Calculated properties

crystal, space group, case, theory, remark, result
WPt3Cu2, P4/mmm, -, r2SCAN-L, doubtful: it includes the strain energy of another functional's geometry, formation energy from the elements -0.19 eV/atom
Ag2 Ge1 S2 Te1, Imm2, "(010) surface, film 11.9 angstroms in thickness", r2SCAN meta-GGA, -, specific surface energy 0.27 J/m2
Cr1 Mn1 V4, P4/mmm, "neutral Cr_{V} center (next to 4 Cr, 1 Mn and 9 V), 24-atom cell, chemical potentials of the pure elements", DFT-LDA, doubtful: it includes the strain energy of another functional's geometry, E_form 0.09 eV
Hf1 Mn1 Sb2, P-3m1, -, BLYP, -, D(E) averaged from about 0.2 eV below to about 0.2 eV above EF 0.658 states/eV per atom; avg. Fermi velocity vF 3.815 10⁵ m/s; DOS spin polarization near EF 1.71 %; maximum site-projected spin moment 3.281 μB
Mg6STe3Se2, C2/m, -, HSE06 hybrid DFT, -, ρ 4.376 g/cc; average nearest-neighbor distance ⟨dNN⟩ 2.710 Å; cell parameter a 6.955 Å; cell parameter along the b axis 12.04 Å; unit cell dimension c 6.887 Å; β (conventional cell) 109.0 deg
C5 Mo1 Ti2 Zr2, R3m, "Sc_{Zr} center (site 1 of 2), on 1 of 8 sublattice sites", HSE06 hybrid DFT, -, D(E) averaged from about 0.4 eV below to about 0.4 eV above EF 0.161 states/eV per atom
Ag2MnSbSe4, Pmn21, "neutral Ag vacancy, 32-atom cell, from the pure elements", DFT (PBEsol), -, E_form 0.41 eV
Cu4 Mo1 Pt5, P4/mmm, "(101) surface, film 10.9 angstroms in thickness", AM05, -, D(E) averaged from about 0.2 eV below to about 0.2 eV above EF 0.755 states/eV per atom
rock-salt InP, Fm-3m, "Si_{In} center, on 1 of 16 sublattice sites", optB88-vdW, doubtful: it includes the strain energy of another functional's geometry, substitutional energy 0.18 eV
Nb2WMo3, Cmmm, -, HSE06 hybrid DFT, -, D(E) averaged from about 0.4 eV below to about 0.4 eV above EF 0.450 states/eV per atom
In2 Ta1 Ti3, P4/mmm, "Hf_{Ta} center, on 1 of 4 sublattice sites", MS-B86bl, doubtful: it includes the strain energy of another functional's geometry, substitutional energy 0.42 eV
Sc2HfIr9, P4/mmm, "neutral B interstitial, 24-atom cell, from the pure elements", DFT (PBEsol), -, E_form -1.54 eV